Simulation summary

Compound	Symmetry	Case	Functional	Remark	Result
monoclinic HfO2	P2_1/c, no. 14	Be_Hf, charge -1, spin 1/2, about C1 symmetry, nucleus: O with 3 Hf at 2.11 to 2.24 Å and 1 O at 2.19 Å, with the most spin	r2SCAN on HSE06 geometries	this charge is never the stable one; in a test radical the isotropic part was over 25% off the all-electron value	isotropic hyperfine parameter a for ¹⁷O -74.3 MHz; electron–nuclear dipolar coupling constant T for ¹⁷O (A∥ = A_iso + 2T) -97.0 MHz
HfZrO4	Pc, no. 7	N_i, total magnetic moment 0 μB for q = +1 and 1 μB for q = 0	HSE06 hybrid DFT	from an extrapolated curve; such values missed their lab check	E(q = 0, R_eq of q = +1) − E(q = 0, R_eq of q = 0) 4.00 eV